Simulation summary

[r²SCAN] rhombohedral InGaZnO₄ (R3m) with V substituting for 11.1% of the Ga (1.4×10²¹ dopants per cm³), non-SOC calculation, crystal with distinct Ga and Zn layers, ordered array of charge-neutral dopants, local symmetry C_s, undoped lattice constants from r2SCAN (remark: not checked against measurements; another form is close in energy, and other methods may prefer it): average energy of the spin-majority V d-derived level within the conduction band, referenced to the valence-band maximum = 3.32 eV, lower edge of the majority-spin V d band in the conduction band relative to the VBM = 3.14 eV, top of the V d level for majority spin inside the conduction band, VBM-referenced = 3.39 eV, occupation of the majority-spin V d level in the conduction band = 0.0 %, fraction on V of the V d level in the majority-spin conduction band = 76 %